Simulation summary

We ran r2SCAN ΔSCF on r2SCAN+rVV10 geometries on a surface Mo atom (bonded to O and 10 Mo, and to In of the adsorbate; 1.1 Å below the adsorbate-free surface's top heavy atom) beside reacted InMe3 (split into CH3In (on Mo) and 2 × CH3 (on Mo)) on O(2×1)/Mo(110) with threefold-hollow adsorption at θ_O = 0.5 (coverage 0.89 per nm²) (remark: its lab check passed, but had no case like this; other products may be lower) and found that its Mo 3d5/2 core-electron binding energy (CEBE) from E_F on a scale anchored to one measured line is 228.04 eV, its Mo 3d5/2 chemical shift referenced to the substrate's own Mo 3d5/2 line is 0.14 eV, its Mo 3d5/2 core-level shift excluding final-state screening, relative to the same line of the substrate is 0.27 eV and its final-state contribution to the Mo 3d5/2 core-level shift relative to the substrate peak is -0.13 eV.
We ran HSE06 ΔSCF on r2SCAN+rVV10 geometries on a Mo atom (in C10H24MoN3; bonded to 3 N, and to N of the surface) of the adsorbed product of the step N-H* + Mo(NtBu)2(NMe2)2 → N-Mo(NtBu)2(NMe2)* + HNMe2 on β-Si₃N₄(0001) surface with 6.0 NH₂ and 6.0 NH groups per nm² (coverage 0.67 per nm²) (remark: its lab check passed, but had no case like this; its calibration, in a metal, may not carry over; the product may have lower forms; less sure for a transition metal in a compound) and found that its BE(Mo 3d5/2) relative to E_vac of the surface prior to adsorption (single-line experimental calibration) is 235.01 eV.